{"compound": "Ca-doped polar orthorhombic ZrO2 (Pca2₁) with Ca on 3.12% of cation sites and charge-compensating vacancies on 1.56% of O sites", "system": "(111) film at -2% biaxial strain, one quasi-random Zr31CaO63 cell, uniform polarization reversal with the polar and spacer layers swapping roles", "method": "HSE06 on r²SCAN+rVV10 geometries", "calculated bandgap (at the transition state) [eV]": 5.17}
{"compound": "amorphous Al2O3 surface bearing 7.2 OH groups per nm²", "system": "MoCl5 adsorbed on a full inhibitor layer of (dimethylamino)trimethylsilane (bound by SiMe3(NMe2) + H* → SiC3H9* + C2H7N; 2.7 per nm²), 1.11 nm² cell, gas at 10 Pa", "method": "transition-state theory on r²SCAN+rVV10", "remark": "not checked against measurements; one patch of a glass that a learned potential made; the slab has a lower form; with estimated vibrations", "log₁₀ of the equilibrium fractional surface coverage of the undissociated molecule at 400 °C, reactions excluded": -8.5}
{"compound": "the reaction CH3OH* → CH2OH* + H* on Ir(211)", "method": "harmonic transition-state theory on rev-vdW-DF2", "remark": "this method missed its lab check on barriers", "log₁₀ of the forward rate constant kf (s⁻¹) at 200 °C": 8.7, "log₁₀ of the forward rate constant kf (s⁻¹) at 300 °C": 9.3, "log₁₀ of the forward rate constant kf (s⁻¹) at 400 °C": 9.8, "lg(k_rev/s⁻¹) at 300 °C, site-normalised, unit coverages": 2.3, "log10 of the reaction probability per gas-surface collision at 300 °C": -0.1}
{"compound": "amorphous In-Ga-Zn-O (In:Ga:Zn = 3:2:1)", "system": "Ga atom (bonded to 5 O at 1.87 to 2.12 Å), defect-free, quenched sample 1", "method": "r2SCAN", "remark": "such values missed their lab check; a learned potential made the glass", "⁷¹Ga NMR quadrupolar coupling parameter C_Q [MHz]": -14.6, "ηQ": 0.28}
{"compound": "bixbyite indium sesquioxide", "system": "Ge_In–N_O pair, charge 0, on the In site with 6 O at 2.18 Å", "method": "r2SCAN", "Bader effective charge of an individual In atom at a distance of 3.4 Å from the defect center [e]": 1.93, "mean QTAIM charge q(O) of 2 atoms 3.4 Å from the centre of the defect [e]": -1.29, "Bader effective charge of an individual In atom at a distance of 3.5 Å from the defect center [e]": 1.93, "Bader effective charge of an individual O atom at a distance of 3.5 Å from the defect center [e]": -1.29, "Bader effective charge of an individual O atom at a distance of 3.7 Å from the defect center [e]": -1.29, "Bader effective charge of an individual In atom at a distance of 4.1 Å from the defect center [e]": 1.93}
{"compound": "decomposition of adsorbed CH3CH2CH2 to adsorbed CH3CH2CH and adsorbed H on silicon-terminated TiSi(210) (indexed with b < c < a)", "method": "r²SCAN+rVV10//rev-vdW-DF2", "remark": "not checked against measurements", "reaction energy at infinite separation of the adsorbed species [eV]": -0.25}
{"compound": "cluster of 5 Bi atoms on graphene", "system": "unreacted with the surface", "method": "r²SCAN+rVV10", "remark": "this method missed its lab check; the program warned about an electronic state", "energy of the heaped or upright form less the flat-lying form [eV]": -0.92}
{"compound": "pristine TiN(100)", "system": "MoO2Cl2 adsorbed on a full inhibitor layer of acetylacetone (enol) (bound by Hacac → C5H7O2* + ½ H2; 3.4 per nm²), 1.78 nm² cell", "method": "transition-state theory on r²SCAN+rVV10", "remark": "not checked against measurements; the adsorbed precursor is ionized, so this holds only at about one per cell; with estimated vibrations", "activation energy for molecular desorption from the Arrhenius equation at 400 °C [eV]": 0.95, "log10 of the prefactor of molecular desorption in s⁻¹ at 400 °C": 16.4, "log10(k_des/s⁻¹) for molecular desorption at 250 °C": 7.3, "log10(k_des/s⁻¹) for molecular desorption at 400 °C": 9.3, "log10(k_des/s⁻¹) for molecular desorption at 550 °C": 10.6}